{"formula": "4H-SiC", "sg": "P63mc", "case": "Cl on C's site next to Mg on Si's site", "xc": "hybrid DFT (HSE06)", "trap level E_t − E_v (1+/0) [eV]": 2.48, "donor ionization energy (1+/0) [eV]": 0.66, "acceptor ionization energy (0/1−) [eV]": 2.80, "trap depth E_c − E_t (0/1−) [eV]": 0.34}
{"formula": "SrCuScS₃", "sg": "Cmcm, No. 63", "case": "Fe-for-Sc substitution", "xc": "hybrid DFT (HSE06)", "acceptor ionization energy (0/1−) [eV]": 0.38, "trap depth E_c − E_t (0/1−) [eV]": 1.50}
{"formula": "ordered AlSb₀.₁₂₅As₀.₈₇₅", "sg": "F4̄3m, No. 216", "case": "C-for-As substitution, Wyckoff site 24g, x = 0.5, y = 0.25, z = 0.25", "xc": "r²SCAN with HSE06 band edges", "acceptor ionization energy (0/1−) [eV]": 0.08, "trap depth E_c − E_t (0/1−) [eV]": 1.57}
{"formula": "Bi2Mg4O9", "sg": "P-3c1", "case": "Bi on Mg's site, site 4d at 1/3 2/3 0.02", "xc": "DD-RSH-CAM", "remark": "further charges may be stable", "trap level E_t − E_v (3+/2+) [eV]": 2.30, "trap depth E_c − E_t (3+/2+) [eV]": 1.70, "trap level E_t − E_v (2+/1+) [eV]": 2.41, "trap depth E_c − E_t (2+/1+) [eV]": 1.59, "trap level E_t − E_v (1+/0) [eV]": 3.96, "donor ionization energy (1+/0) [eV]": 0.04}